{"formula": "bare AlN (101̄0) substrate", "case": "surface Al atom (bonded to 3 N, and to O of the adsorbate; level with the adsorbate-free surface's top heavy atom) beside intact adsorbed N2O, 1.08 nm⁻² coverage", "xc": "PBEsol ΔSCF on r2SCAN+rVV10 geometries", "remark": "its lab check passed, but had no case like this", "XPS chemical shift of Al 2p3/2 from the substrate component [eV]": 0.67}